- ZnCuZr4 [P4/mcc]: r2SCAN bulk modulus B 109 GPa
- SnZr3O8 [Fmm2]: r2SCAN+rVV10 bulk modulus B 203 GPa
- BiAg2Ca5 [I4/mcm]: r2SCAN bulk modulus B 33 GPa
- Ga7Te10 [R32]: r2SCAN+rVV10 bulk modulus B 25 GPa
- TaCu2RbSe4 [Ama2]: r2SCAN bulk modulus B 22 GPa
- MnNiSi2 [P21/m]: r2SCAN bulk modulus B 148 GPa
- FeCo4Ga [C2/m]: r2SCAN bulk modulus B 180 GPa
- Gd4NaS5 [Immm]: r2SCAN bulk modulus B 78 GPa
- Nb3Ba2KO9 [P-3m1]: r2SCAN bulk modulus B 189 GPa
- Pd2Mg [Pnma]: r2SCAN bulk modulus B 128 GPa
- Sb2As3Se9 [P21/c]: r2SCAN+rVV10 bulk modulus B 14 GPa
- LaSeF [P63/mmc]: r2SCAN bulk modulus B 85 GPa